First-principles data

ZrTiPb₂O₆ in Pmm2, No. 25
functional: HISS+SOC
calculated band-gap energy: 3.6 eV

GaIn₈Pt₃ in Pm3̄m, No. 221, neutral antisite Ga on the Pt sublattice, 24 atoms/cell
functional: HSE03
density of states within about 0.4 eV of the Fermi energy: 0.277 states/eV per atom

CuGe₂As₃(100) surface in Imm2, No. 44, 7.9 Å thick layer
functional: DFT-LDA
density of states within about 0.2 eV of the Fermi energy: 0.254 states/eV per atom

B2 CuPd
functional: vdW-DF3-opt2
density of states within about 0.4 eV of the Fermi energy: 1.084 states/eV per atom

Ru₅V₃ in Pbam, No. 55, Hf incorporated on the vanadium sublattice (8-fold site), 1 out of 12
functional: GGA-PBEsol
density of states within about 0.4 eV of the Fermi energy: 0.631 states/eV per atom

K₂PdF₆ (potassium hexafluoropalladate(IV)) in P3̄m1, No. 164, Ag incorporated on the Pd sublattice, 1 out of 6
functional: GGA-PBEsol
ΔE_sub: 2.8 eV

Mg4PdAu2 in R-3m, (0001) surface, 7.3 Å film
functional: r²SCAN
γ_surf: 0.9 J/m2

Co₂CaAs₂(100) surface in P4/nmm, No. 129, 4.0 Å thick layer
functional: GGA-PBEsol
γ_surf: 1.0 J/m2

Nb₂TiZnO₈ in P2, No. 3, neutral Nb monovacancy (4-fold site), 24 atoms/cell
functional: HSE
remark: doubtful
calculated largest gap near EF: 1.529 eV

Bi₄Ba₁₀O₃ in I4/mmm, No. 139, Si incorporated on the Bi sublattice (9-fold site), 1 out of 8
functional: r²SCAN
ΔE_sub: 1.5 eV

Ga₃In₅Se₈ in Pm, No. 6, neutral Se monovacancy (site 8 of 8), 32-atom cell, μi = μi(pure element)
functional: SevenNet-0+D3(BJ) (machine-learned potential)
formation energy E_f: 2.0 eV

ZrNiGa in P-62m, (10-10) surface, 5.9 Å film
functional: GGA-PBEsol
γ_surf: 2.4 J/m2

PdMgSrBa(112̄0) surface in R3m, No. 160, 9.1 Å thick layer
functional: r²SCAN
average nearest-neighbor distance: 2.881 Å
z_max − z_min of the slab's atomic positions: 7.614 Å
shortest nearest-neighbor distance: 2.544 Å

SrGeF₆ (strontium hexafluorogermanate) in Fm3̄m, No. 225, (001) surface plane, 12.6 Å thick layer
functional: N12
calculated band-gap energy: 6.1 eV

PtSn₂S₆ in C2/m, No. 12, 2D slab, 2 layers thick
functional: rVV10
conduction band minimum below the vacuum level: 5.1 eV

Pd₂W in I4/mmm, No. 139, Mo incorporated on the W sublattice, 20% Mo doping
functional: r²SCAN
density of states within about 0.4 eV of the Fermi energy: 0.689 states/eV per atom

PbClI in P3m1, No. 156, 2D slab, 1 layer thick
functional: vdW-DF-cx
calculated band-gap energy: 3.1 eV

MgRh2ZnGa2 in P-3m1
functional: r²SCAN
lattice parameter a: 4.318 Å
unit cell dimension c: 5.341 Å

AuCsTeSe₂(001) surface in C2/c, No. 15, 3.6 Å thick layer
functional: PET-OMat-S (machine-learned potential)
γ_surf: 0.1 J/m2

Fe2P-type Pt₂Ge
functional: HSE
formation enthalpy: -0.5 eV/atom

ZnSr₂Sb₂(100) surface in Cmc2₁, No. 36, 9.2 Å thick layer
functional: HSE
γ_surf: 0.7 J/m2

GaCoRhNb in I4̄m2, No. 119, neutral antisite Nb on the Rh sublattice, 32 atoms/cell
functional: HSE12s
density of states within about 0.4 eV of the Fermi energy: 0.324 states/eV per atom

NbRh in Pmma, Cd substituting for Rh (site 2 of 2), 16.7% Cd
functional: MN15-L
density of states within about 0.4 eV of the Fermi energy: 0.779 states/eV per atom

Zn₄SSe₃(112̄0) surface in P3m1, No. 156, 5.9 Å thick layer
functional: GGA-PBEsol
calculated band-gap energy: 2.4 eV